| compound | space group | case | theory | remark | result |
|---|---|---|---|---|---|
| 5-layer stack of WS2 in AbA BcB CbC BaB AbA stacking | - | sites labeled bottom to top, uppercase for anions and lowercase for cations | rev-vdW-DF2 with spin-orbit coupling | not checked against measurements | conduction band edge at a fraction 0.53 of the path from Γ to K with respect to the vacuum level above the slab -4.414 eV; layer 1 contribution to the CBM (layers counted from the bottom) 38 %; layer 2 contribution to the CBM (layers counted from the bottom) 43 %; layer 3 contribution to the CBM (layers counted from the bottom) 14 %; layer 4 contribution to the CBM (layers counted from the bottom) 3 %; layer 5 contribution to the CBM (layers counted from the bottom) 1 % |
| gaseous CF3C(O)CHCO | - | - | ωB97M-V//ωB97X-D3(BJ) | not checked against measurements | adiabatic EA 1.17 eV |
| As incorporated on the Si sublattice where Si-terminated CoSi2(111) meets N-terminated WC-type TaN(0001) in a coincidence lattice | - | solute coverage 1 atom per 0.86 nm², 7:12 coincidence cell, 10.9° rotation, TaN strained -2.2% and -2.2% | RPBE | the same calculation in r2SCAN missed its lab check; an idealized interface, with no sites tried inside the TaN; a lower structure may exist; the clean interface may be only metastable; the conductor would break within itself first; the fracture surfaces are metastable | Rice-Wang change in work of separation per solute atom, solute on the CoSi2 fracture surface (negative if embrittling) -1.07 eV |
| Si | Fd-3m | N on Si's site at the Lomer edge dislocation, Burgers vector 1/2⟨110⟩, line along ⟨110⟩, glide plane (001), core structure: 5/7 ring, one defect per 15.4 Å of line | HSE06 on r2SCAN geometries | the same calculation in r2SCAN missed its lab check; the crystal between the cell's cores is strongly sheared | binding energy to the dislocation (positive = attractive) at a Fermi level 0.23 eV above the VBM 2.57 eV; binding energy to the dislocation (positive = attractive) at a Fermi level 0.93 eV above the VBM 2.08 eV |
| gaseous ZnCl(dmp) | - | name: chloro(3-dimethylaminopropyl)zinc | B2GP-PLYP-D3(BJ)//ωB97X-D3(BJ) | not checked against measurements; the ion is at best metastable | vertical detachment energy (VDE) of the anion 0.80 eV |
| clean Ge(001)-(2×1) | - | reaction BH3(g) → BH2* + H* (dissociative adsorption) at the two atoms of one dimer (bare Ge and bare Ge), lateral cell area of 2.56 nm² | r2SCAN+rVV10 | not checked against measurements; other bonds change too | reaction energy from separated reactants to product -1.51 eV |
| reaction cyclo[C(CH(CH3)2)CHCH2C(CH3)CHCH]* → cymene* + H* on Ru(10-15) | - | cymene: p-cymene | RPBE//rev-vdW-DF2 | - | activation barrier relative to the adsorbed reactant 0.43 eV |
| gas-phase DEA reaction Ge2H4 + e⁻ → GeH2GeH + H⁻ | - | parent molecule: digermene | r2SCAN-D4//ωB97X-D3(BJ) | not checked against measurements | thermochemical threshold at 0 K 2.12 eV |